First-principles data

Q: What does PET-OMAD-S (machine-learned potential) give for rhombohedral Sb [R-3m] (biaxially strained by +3% in the (10-10) plane)?
A: The energy relative to the unstrained cell is 10.38 meV/atom and the mean in-plane stress, positive in tension is 1.668 GPa.

Q: What does r2SCAN give for GaAl3PAs3 [Cm] (-0.5% biaxial strain in the (010) plane)?
A: The energy relative to the unstrained cell is 0.587 meV/atom and the mean in-plane stress, positive in tension is -0.850 GPa.

Q: What does PBEsol give for InGa2Al3Sb6 [P3m1] (+2% biaxial strain parallel to (11-20), zero out-of-plane strain)?
A: The energy relative to the unstrained cell is 8.064 meV/atom and the mean in-plane stress, positive in tension is 2.124 GPa.

Q: What does r2SCAN give for Hf2S [P6_3/mmc] (biaxially strained by -1.2% in the (10-10) plane)?
A: The energy relative to the unstrained cell is 4.332 meV/atom and the mean in-plane stress, positive in tension is -3.196 GPa.

Task: estimate the PET-OMat-S+D3(BJ) (machine-learned potential) result for CdI2-type SnSe2 (under uniaxial strain of +4.5% in the [11-20] direction) (remark: doubtful: it relaxed to a cell whose proportions differ from the given one's by over 8%).
Answer: energy relative to the unstrained cell 9.322 meV/atom and uniaxial stress, positive in tension 2.741 GPa

Q: What does vdW-DF2 give for YBS3 [C2/m] (biaxially strained by +0.75% in the (001) plane)?
A: The energy relative to the unstrained cell is 0.873 meV/atom and the mean in-plane stress, positive in tension is 0.939 GPa.

Task: estimate the WC result for Al2NP [Pmc2_1] (under uniaxial strain of -3% in the [010] direction).
Answer: energy relative to the unstrained cell 6.594 meV/atom and uniaxial stress, positive in tension -4.641 GPa

Task: estimate the CAM-B3LYP result for Ca2Au2AsP [P3m1] (+1.8% shear strain between [0001] and [11-20]).
Answer: energy relative to the unstrained cell 0.577 meV/atom and shear stress 0.463 GPa

Q: What does r2SCAN give for Zr2SiGeO8 [I-4m2] (+2% biaxial strain in the (110) plane, other dimensions held)?
A: The energy relative to the unstrained cell is 14.11 meV/atom and the mean in-plane stress, positive in tension is 9.529 GPa.

Q: What does WC give for AlSiP [P3m1] (under uniaxial strain of -3% in the [0001] direction)?
A: The energy relative to the unstrained cell is 9.165 meV/atom and the uniaxial stress, positive in tension is -4.687 GPa.

Q: What does PET-MAD-S 1.6 (machine-learned potential) give for Ga2Te3 [I4_1md] (+1.5% biaxial strain parallel to (001), zero out-of-plane strain)?
A: The energy relative to the unstrained cell is 2.967 meV/atom and the mean in-plane stress, positive in tension is 0.869 GPa.

Q: What does MACE-MPA-0 (machine-learned potential) give for BaLuO6I [P312] (biaxially strained by +3% in the (0001) plane)?
A: The energy relative to the unstrained cell is 18.58 meV/atom and the mean in-plane stress, positive in tension is 5.594 GPa.

Q: What does PBEsol give for CsC2O2 [C2/m] (+1.2% uniaxial strain along [010])?
A: The energy relative to the unstrained cell is 0.214 meV/atom and the uniaxial stress, positive in tension is 0.317 GPa.

Task: estimate the PET-OMat-S (machine-learned potential) result for MgHg3SeTe3 [R3m] (+1.6% biaxial strain parallel to (0001), zero out-of-plane strain).
Answer: energy relative to the unstrained cell 4.324 meV/atom and mean in-plane stress, positive in tension 1.208 GPa

Q: What does r2SCAN give for Hf3Ge3N8 [R-3m] (biaxially strained by +3% in the (11-20) plane)?
A: The energy relative to the unstrained cell is 25.53 meV/atom and the mean in-plane stress, positive in tension is 11.36 GPa.

Q: What does r2SCAN+D3(BJ)-ATM give for C [Fd-3m] (+2.25% shear strain between [001] and [110])?
A: The energy relative to the unstrained cell is 5.260 meV/atom and the shear stress is 13.33 GPa.

Q: What does r2SCAN give for Sr2AlNbO6 [Fm-3m] (+1.5% uniaxial strain along [111])?
A: The energy relative to the unstrained cell is 2.516 meV/atom and the uniaxial stress, positive in tension is 4.549 GPa.

Task: estimate the PET-OMAD-S+D3(BJ) (machine-learned potential) result for Zn2STe [R3m] (+3% biaxial strain parallel to (10-10), zero out-of-plane strain).
Answer: energy relative to the unstrained cell 18.02 meV/atom and mean in-plane stress, positive in tension 3.947 GPa

Task: estimate the PBEsol result for LaLu3N2Se2F2 [Cm] (-0.5% biaxial strain in the (010) plane).
Answer: energy relative to the unstrained cell 0.390 meV/atom and mean in-plane stress, positive in tension -0.682 GPa

Task: estimate the MACE-MPA-0 (machine-learned potential) result for Ba2MnTeO6 [Fm-3m] (+1.5% biaxial strain in the (001) plane) (remark: not the ground state).
Answer: energy relative to the unstrained cell 3.385 meV/atom and mean in-plane stress, positive in tension 2.402 GPa

Task: estimate the PET-OMAD-S (machine-learned potential) result for Al4P2AsSb [Amm2] (+1.5% biaxial strain in the (001) plane).
Answer: energy relative to the unstrained cell 3.141 meV/atom and mean in-plane stress, positive in tension 1.442 GPa

Task: estimate the PBEsol result for Li2CaMgBr4Cl2 [P1] (+2% uniaxial strain along [010]).
Answer: energy relative to the unstrained cell 1.005 meV/atom and uniaxial stress, positive in tension 0.672 GPa

Task: estimate the SOGGA result for Rb2PtSe2 [Immm] (biaxially strained by +3.6% in the (100) plane).
Answer: energy relative to the unstrained cell 11.50 meV/atom and mean in-plane stress, positive in tension 1.731 GPa

Task: estimate the r2SCAN result for Mg2SeTe [R3m] (-3.6% biaxial strain in the (0001) plane, other dimensions held).
Answer: energy relative to the unstrained cell 26.01 meV/atom and mean in-plane stress, positive in tension -4.153 GPa

Q: What does SevenNet-0+D3(BJ) (machine-learned potential) give for K2SrSnS4 [I-42m] (biaxially strained by -1.5% in the (001) plane)?
A: The energy relative to the unstrained cell is 1.815 meV/atom and the mean in-plane stress, positive in tension is -0.770 GPa.

Task: estimate the PET-MAD-S 1.6 (machine-learned potential) result for cadmoselite (CdSe) (shear strain of +3.38% between the [1-100] and [0001] directions).
Answer: energy relative to the unstrained cell 1.341 meV/atom and shear stress 0.409 GPa

Task: estimate the r2SCAN result for LaInTe2 [R3m] (-1% uniaxial strain along [11-20]).
Answer: energy relative to the unstrained cell 0.381 meV/atom and uniaxial stress, positive in tension -0.323 GPa

Q: What does SOGGA give for AgAlS2 [P3m1] (biaxially strained by -1.6% in the (11-20) plane)?
A: The energy relative to the unstrained cell is 5.316 meV/atom and the mean in-plane stress, positive in tension is -2.961 GPa.

Q: What does r2SCAN give for ScAl3N4 [P3m1] (-3% biaxial strain parallel to (0001), zero out-of-plane strain)?
A: The energy relative to the unstrained cell is 31.88 meV/atom and the mean in-plane stress, positive in tension is -15.58 GPa.

Task: estimate the SevenNet-l3i5 (machine-learned potential) result for In4AlN5 [Imm2] (under uniaxial strain of -1.2% in the [010] direction).
Answer: energy relative to the unstrained cell 1.036 meV/atom and uniaxial stress, positive in tension -1.859 GPa

Q: What does r2SCAN+rVV10 give for ZrMnCoGe [F-43m] (+3% biaxial strain parallel to (001), zero out-of-plane strain)?
A: The energy relative to the unstrained cell is 32.88 meV/atom and the mean in-plane stress, positive in tension is 12.21 GPa.

Q: What does PBEsol give for MgGaAlSeS2Te [P1] (biaxially strained by +0.8% in the (001) plane)?
A: The energy relative to the unstrained cell is 0.388 meV/atom and the mean in-plane stress, positive in tension is 0.309 GPa.